Task: estimate the r²SCAN result for MoCu5(110) in P4/mmm (film thickness 5.4 Å).
Answer: vacuum work function 4.48 eV

Task: estimate the PET-OMat-S (machine-learned potential) result for LaAgAl4Ge2 in R-3m.
Answer: elastic stiffness constant C44 24.30 GPa, polycrystalline Poisson's ratio ν (Hill average) 0.329, longitudinal wave velocity of the polycrystalline aggregate 4.716 km s⁻¹, isotropic aggregate VS 2.382 km s⁻¹ and Debye temperature (elastic) 287.0 K

Task: estimate the HSE06 result for copper germanide(311) in Pm-3m (film thickness 11.0 Å).
Answer: vacuum work function 4.41 eV
In experiments on Cu3Ge (Pmmn), the work function is 4.47 eV (epitaxial film on sapphire, average value, Kelvin probe force microscopy).

Task: estimate the rev-vdW-DF2 result for a sheet of Ta5Se2 in I4/mmm (1 layer).
Answer: vacuum work function 4.06 eV

Q: What does r2SCAN+SOC give for a neutral Mg_Pd center in Mg5Pd in P4/mmm (Pd-rich limit, 24-atom supercell) (remark: doubtful: it includes the strain energy of another functional's geometry)?
A: The defect formation enthalpy ΔHf is 2.12 eV.

Q: What does PET-OMat-S (machine-learned potential) give for Ta2NbRu2Cu(110) in P4mm (film thickness 4.3 Å)?
A: The surface energy is 2.00 J/m^2.

Q: What does vdW-DF2 give for a neutral In_Mg center (13-fold site) in Mg6ZnIn2 in P-62m (27-atom supercell, referenced to the pure elements) (remark: doubtful: it includes the strain energy of another functional's geometry)?
A: The defect formation enthalpy ΔHf is 0.63 eV.

Task: estimate the HLE16 result for RbSnCl2I in P-1 (remark: doubtful).
Answer: orientationally averaged effective hole mass (harmonic average) 0.581 m0